Calculated properties

Crystal; System; Theory; Remark; Enthalpy at 298 K relative to the separated reactants [kJ/mol]
complex formed between IrCl3 and SiH3 prior to the gas-phase abstraction yielding IrCl2 and SiH3Cl; spin multiplicity 4; PBE0-D3(BJ)//ωB97X-D3(BJ); "not checked against measurements; strong spin-orbit coupling is left out"; -208.9
Pt(CH2CHCH2)2···HCOOH precursor complex on the gas-phase protolysis pathway to Pt(CH2CHCH2)(HCOO) + CH3CHCH2; in the singlet electronic state; r2SCAN-D4//ωB97X-D3(BJ); not checked against measurements; -33.5
ligand-transfer intermediate in the gas-phase reaction AlH(CH3)2 + Zn(C2H5)2 → Al(C2H5)(CH3)2 + ZnH(C2H5); total spin 0, having both the existing and the new bonds; ωB97M-V//ωB97X-D3(BJ); not checked against measurements; -86.3
IrCl(CO)3···HCOOH precursor complex on the gas-phase protolysis pathway to Ir(HCOO)(CO)3 + HCl; in the singlet electronic state; PW6B95-D3(BJ)//ωB97X-D3(BJ); not checked against measurements; -29.6
reactant complex of the gas-phase abstraction Ti(N(CH3)2)3Cp + H → Ti(CH3NCH2)(N(CH3)2)2Cp + H2; total electron spin 1/2; ωB97M-V//ωB97X-D3(BJ); not checked against measurements; 1.2
the reactant complex of the gas-phase abstraction MoO2(acac)2 + H → MoO2(CH3C(O)CHC(CH2)O)(acac) + H2; "doublet; acac: acetylacetonate"; PW6B95-D3(BJ)//ωB97X-D3(BJ); not checked against measurements; -1.6
complex formed between Ga(CH3)3 and OH prior to the gas-phase abstraction yielding Ga(CH2)(CH3)2 and H2O; total electron spin 1/2; PW6B95-D3(BJ)//ωB97X-D3(BJ); not checked against measurements; -156.6
reactant complex of the gas-phase ligand exchange Rh(C2H4)2Cp + AlH3 → RhH(C2H4)2 + AlH2Cp; in the singlet electronic state; ωB97M-V//ωB97X-D3(BJ); not checked against measurements; -69.9